Computed values

We ran PET-OMAD-S (machine-learned potential) on CdMgNa2As2 in P-4m2 and found that its single-crystal elastic constant C44 is 15.85 GPa, its Voigt-Reuss-Hill Poisson ratio ν_VRH is 0.270, its polycrystalline longitudinal sound velocity is 3.852 km s⁻¹, its vt (polycrystal) is 2.164 km s⁻¹ and its elastic-constant Debye temperature TD is 252.5 K. We ran PET-OMat-S (machine-learned potential) on Mo5Zr in P4/mmm and found that its single-crystal elastic constant C44 is 71.22 GPa, its Voigt-Reuss-Hill Poisson ratio ν_VRH is 0.323, its polycrystalline longitudinal sound velocity is 5.787 km s⁻¹, its vt (polycrystal) is 2.957 km s⁻¹ and its elastic-constant Debye temperature TD is 386.1 K. We ran HSE on AlNiMnW in F-43m and found that its single-crystal elastic constant C44 is 140.3 GPa and its Voigt-Reuss-Hill Poisson ratio ν_VRH is 0.393. When CuRu5 in P-62m is calculated with PET-MAD-S 1.6 (machine-learned potential), the single-crystal elastic constant C44 is 114.9 GPa, the Voigt-Reuss-Hill Poisson ratio ν_VRH is 0.287, the polycrystalline longitudinal sound velocity is 6.094 km s⁻¹, the vt (polycrystal) is 3.331 km s⁻¹ and the elastic-constant Debye temperature TD is 468.3 K. We ran PET-OMat-S (machine-learned potential) on Al6Pt4RhCu in I4/mmm and found that its single-crystal elastic constant C44 is 75.29 GPa, its Voigt-Reuss-Hill Poisson ratio ν_VRH is 0.385, its polycrystalline longitudinal sound velocity is 4.137 km s⁻¹, its vt (polycrystal) is 1.789 km s⁻¹ and its elastic-constant Debye temperature TD is 246.8 K. When Mg2CaNAs in P4/mmm is calculated with GGA-PBEsol, the single-crystal elastic constant C44 is 58.23 GPa, the Voigt-Reuss-Hill Poisson ratio ν_VRH is 0.177, the polycrystalline longitudinal sound velocity is 6.933 km s⁻¹, the vt (polycrystal) is 4.344 km s⁻¹ and the elastic-constant Debye temperature TD is 555.0 K. We ran PET-OMat-S+D3(BJ) (machine-learned potential) on TiRb2Cl4Br2 in I4/mmm and found that its single-crystal elastic constant C44 is 9.93 GPa, its Voigt-Reuss-Hill Poisson ratio ν_VRH is 0.289, its polycrystalline longitudinal sound velocity is 2.718 km s⁻¹, its vt (polycrystal) is 1.481 km s⁻¹ and its elastic-constant Debye temperature TD is 160.2 K. When Al2SnS in I-42d is calculated with PET-OMAD-S (machine-learned potential), the single-crystal elastic constant C44 is 28.45 GPa, the Voigt-Reuss-Hill Poisson ratio ν_VRH is 0.318, the polycrystalline longitudinal sound velocity is 4.895 km s⁻¹, the vt (polycrystal) is 2.531 km s⁻¹ and the elastic-constant Debye temperature TD is 290.5 K. When Ce2N2S in P-3m1 is calculated with PET-OMat-S (machine-learned potential), the single-crystal elastic constant C44 is 65.83 GPa, the Voigt-Reuss-Hill Poisson ratio ν_VRH is 0.278, the polycrystalline longitudinal sound velocity is 5.423 km s⁻¹, the vt (polycrystal) is 3.006 km s⁻¹ and the elastic-constant Debye temperature TD is 381.2 K. We ran PET-OMat-S (machine-learned potential) on Zn2AgTa in P4mm and found that its single-crystal elastic constant C44 is 76.01 GPa, its Voigt-Reuss-Hill Poisson ratio ν_VRH is 0.328, its polycrystalline longitudinal sound velocity is 3.971 km s⁻¹, its vt (polycrystal) is 2.009 km s⁻¹ and its elastic-constant Debye temperature TD is 265.5 K. When SnGe4 in R3m is calculated with PET-OMat-S (machine-learned potential), the single-crystal elastic constant C44 is 29.72 GPa, the Voigt-Reuss-Hill Poisson ratio ν_VRH is 0.231, the Vickers hardness HV from an empirical formula is 4.970 GPa, the polycrystalline longitudinal sound velocity is 4.279 km s⁻¹, the vt (polycrystal) is 2.530 km s⁻¹ and the elastic-constant Debye temperature TD is 280.1 K. When Cd6S5Se in R3m is calculated with Stillinger-Weber (force field), the single-crystal elastic constant C44 is 36.97 GPa, the Voigt-Reuss-Hill Poisson ratio ν_VRH is 0.229, the polycrystalline longitudinal sound velocity is 4.745 km s⁻¹, the vt (polycrystal) is 2.815 km s⁻¹ and the elastic-constant Debye temperature TD is 316.1 K. We ran MACE-MPA-0+D3(BJ) (machine-learned potential) on ZrAl2CaO6 in R3 and found that its single-crystal elastic constant C44 is 87.59 GPa, its Voigt-Reuss-Hill Poisson ratio ν_VRH is 0.244, its polycrystalline longitudinal sound velocity is 7.861 km s⁻¹, its vt (polycrystal) is 4.577 km s⁻¹ and its elastic-constant Debye temperature TD is 696.6 K. We ran LDA on Ga2Ir in Fm-3m and found that its single-crystal elastic constant C44 is 35.60 GPa, its Voigt-Reuss-Hill Poisson ratio ν_VRH is 0.418, its polycrystalline longitudinal sound velocity is 4.234 km s⁻¹, its vt (polycrystal) is 1.590 km s⁻¹ and its elastic-constant Debye temperature TD is 211.5 K. When In5ScN6 in P31m is calculated with GFN1-xTB (tight binding), the single-crystal elastic constant C44 is 18.42 GPa, the Voigt-Reuss-Hill Poisson ratio ν_VRH is 0.348, the polycrystalline longitudinal sound velocity is 4.177 km s⁻¹, the vt (polycrystal) is 2.018 km s⁻¹ and the elastic-constant Debye temperature TD is 276.4 K. When InK2CsCl6 in R3 is calculated with PET-MAD-S 1.6+D3(BJ) (machine-learned potential), the single-crystal elastic constant C44 is 5.40 GPa, the Voigt-Reuss-Hill Poisson ratio ν_VRH is 0.403, the polycrystalline longitudinal sound velocity is 2.870 km s⁻¹, the vt (polycrystal) is 1.157 km s⁻¹ and the elastic-constant Debye temperature TD is 121.1 K. We ran GGA-PBEsol on PbNa2OTe in P4/mmm and found that its single-crystal elastic constant C44 is 23.77 GPa, its Voigt-Reuss-Hill Poisson ratio ν_VRH is 0.252, its polycrystalline longitudinal sound velocity is 3.756 km s⁻¹, its vt (polycrystal) is 2.163 km s⁻¹ and its elastic-constant Debye temperature TD is 256.3 K. When AuRhLa2 in R3m is calculated with PET-MAD-S 1.6 (machine-learned potential), the single-crystal elastic constant C44 is 22.11 GPa, the Voigt-Reuss-Hill Poisson ratio ν_VRH is 0.396, the polycrystalline longitudinal sound velocity is 2.990 km s⁻¹, the vt (polycrystal) is 1.240 km s⁻¹ and the elastic-constant Debye temperature TD is 138.5 K. We ran PET-OMAD-S (machine-learned potential) on InAu2Pd in P4/mmm and found that its single-crystal elastic constant C44 is 38.19 GPa, its Voigt-Reuss-Hill Poisson ratio ν_VRH is 0.404, its polycrystalline longitudinal sound velocity is 3.511 km s⁻¹, its vt (polycrystal) is 1.411 km s⁻¹ and its elastic-constant Debye temperature TD is 185.3 K. When MgGeO3 in R32 is calculated with rigid-ion Morse (force field), the single-crystal elastic constant C44 is 87.83 GPa, the Voigt-Reuss-Hill Poisson ratio ν_VRH is 0.289, the polycrystalline longitudinal sound velocity is 8.143 km s⁻¹, the vt (polycrystal) is 4.434 km s⁻¹ and the elastic-constant Debye temperature TD is 688.2 K. Measurements on MgGeO3 (ilmenite structure, R-3) find a longitudinal speed of sound of 7.97 km/s (polycrystal) and a transverse speed of sound of 4.21 km/s (polycrystal). When Zn6MgSe6Te in R3m is calculated with PET-OMat-S+D3(BJ) (machine-learned potential), the single-crystal elastic constant C44 is 18.11 GPa, the Voigt-Reuss-Hill Poisson ratio ν_VRH is 0.323, the polycrystalline longitudinal sound velocity is 4.161 km s⁻¹, the vt (polycrystal) is 2.129 km s⁻¹ and the elastic-constant Debye temperature TD is 246.5 K. We ran GGA-PBEsol on Ag6TeO6 in R-3 and found that its single-crystal elastic constant C44 is 23.94 GPa, its Voigt-Reuss-Hill Poisson ratio ν_VRH is 0.386, its polycrystalline longitudinal sound velocity is 3.395 km s⁻¹, its vt (polycrystal) is 1.461 km s⁻¹ and its elastic-constant Debye temperature TD is 203.5 K. When Al2Ca3O6 in I4/mmm is calculated with rigid-ion Morse (force field), the single-crystal elastic constant C44 is 64.21 GPa and the Voigt-Reuss-Hill Poisson ratio ν_VRH is 0.362. When Ag2BeSiTe4 in I-4 is calculated with PET-OMat-S (machine-learned potential), the single-crystal elastic constant C44 is 24.48 GPa, the Voigt-Reuss-Hill Poisson ratio ν_VRH is 0.320, the polycrystalline longitudinal sound velocity is 3.535 km s⁻¹, the vt (polycrystal) is 1.821 km s⁻¹ and the elastic-constant Debye temperature TD is 198.4 K.